Calculated properties

formula & space group & case & theory & result \\
\hline
antifluorite Mg$_2$Ge & - & under an applied pressure of 1.5 GPa & DFT-LDA & atomic volume 20.6 Å³ per atom \\
orthorhombic ordered Hf$_{0.5}$Zr$_{0.5}$NbN$_2$ & No. 25 & under biaxial strain of -2% in the (001) plane & r²SCAN+rVV10 & calculated band gap 0.00 eV \\
orthorhombic SrHfPt$_2$Ga$_2$ & No. 44 & under an applied pressure of 0.5 GPa & DFT (PBE) & density of states within about 0.2 eV of the Fermi energy 0.585 states/eV per atom \\
tetragonal ordered ZnTe$_{0.25}$Se$_{0.5}$S$_{0.25}$ & No. 111 & - & PW91 & hole effective mass m$_h$* harmonically averaged over directions 0.236 m_0; Voigt–Reuss–Hill shear modulus 23.84 GPa; polycrystalline Young's modulus (Hill) 62.13 GPa; elastic stiffness constant C$_{11}$ 73.88 GPa; elastic stiffness constant C$_{12}$ 42.21 GPa \\
NbWS$_4$ & - & sheet, strained +1.6% along both in-plane axes & DFT (PBEsol) & lowest zone-center optical phonon frequency (negative if imaginary) 130.2 cm^-1 \\
tetragonal Sr$_2$TiSnO$_6$ & No. 99 & under biaxial strain of +1.5% in the (001) plane & DFT (PBE) & calculated minimum direct band gap 3.229 eV \\
orthorhombic ordered Cd$_{0.5}$Hg$_{0.5}$S$_{0.5}$Te$_{0.5}$ & No. 25 & (001)-plane biaxial strain: +2%, cell clamped out of plane & DFT (PBEsol) & calculated band gap 0.00 eV \\
rhombohedral BiNbC$_2$ & No. 160 & in the unit cell of BiVC$_2$ & PBE+D3(BJ) & mean nearest-neighbour (NN) spacing 2.084 Å; ⟨d⟩ from the Nb site to its 4 NNs 2.023 Å \\